DFT results

compound & functional & remark & rate per path of hopping in the easiest direction (25 °C) [s⁻¹] & rate per path of hopping in the easiest direction (100 °C) [s⁻¹] & rate per path of hopping in the easiest direction (250 °C) [s⁻¹] & rate per path of hopping in the easiest direction (400 °C) [s⁻¹] \\
\hline
single Mo adatom on Ru(0001) with Zn in a quarter of its top layer & transition-state theory on RPBE with PBEsol's prefactor & not checked against measurements; the added element's arrangement is assumed & 2e-15 & 6e-10 & 0.0010 & 2.9 \\